DFT results

Task: estimate the PBE result for tetragonal Fe5B2Si (I4/mcm).
Answer: volume 9.8 Å³/atom